Calculated properties

4H-SiC, Al-Cl pair (Al_Si–Cl_C), 4H polytype, charge +2, on the Si site with 4 C at 1.88 to 1.89 Å and the C site with 4 Si at 1.89 Å, atom: Cl with 3 Si at 2.27 Å and 1 Al at 2.38 Å, part of the defect | r²SCAN ΔSCF (remark: such values missed their lab check, which had only other elements) | Cl 2p core-level binding energy shift relative to substitutional Cl on the C site in charge state +3 -0.39 eV | initial-state contribution to the Cl 2p core-level shift relative to substitutional Cl on the C site in charge state +3 -0.46 eV | final-state screening term in ΔE_B(Cl 2p) relative to Cl_C(q = +3) 0.07 eV